Computed values

1. a single Pd adatom on monolayer 1T-SnS2: rev-vdW-DF2 (remark: the same calculation in r2SCAN+rVV10 missed its lab check on barriers) hopping diffusion barrier in the easiest direction 0.912 eV
2. isolated Cl adatom on a 1T-ZrS2 monolayer: HSE06//r2SCAN+rVV10 (remark: the same calculation in r2SCAN+rVV10 missed its lab check on barriers) hopping diffusion barrier in the easiest direction 0.222 eV
3. individual Cr atom on the (100) surface of Rh: RPBE (remark: the same calculation in r2SCAN+rVV10 missed its lab check on barriers; functionals disagree on its spin) hopping diffusion barrier in the easiest direction 0.616 eV
4. individual O atom on the (100) surface of W: RPBE (remark: the same calculation in r2SCAN+rVV10 missed its lab check on barriers) hopping diffusion barrier in the easiest direction 0.515 eV, hopping diffusion barrier in the second easiest direction 0.570 eV
5. individual Pd atom on the (100) surface of Au: RPBE (remark: the same calculation in r2SCAN+rVV10 missed its lab check on barriers) hopping diffusion barrier in the easiest direction 0.783 eV, barrier for exchange with a surface atom 0.271 eV
6. a single Ru adatom on Ta(110) with Pb in a quarter of its top layer: r2SCAN+rVV10 (remark: not checked against measurements; the search for paths was incomplete; a saddle lies slightly off the traced path; probably depends on the cell's size; the added element's arrangement is assumed) hopping diffusion barrier in the easiest direction 1.549 eV
7. individual Sn atom on the (0001) surface of Ru: RPBE (remark: the same calculation in r2SCAN+rVV10 missed its lab check on barriers) hopping diffusion barrier in the easiest direction 0.079 eV
8. lone In adatom on bare anatase TiO2(101): DFT (PBEsol) (remark: the same calculation in r2SCAN+rVV10 missed its lab check on barriers) hopping diffusion barrier in the easiest direction 0.436 eV, hopping diffusion barrier in the second easiest direction 0.875 eV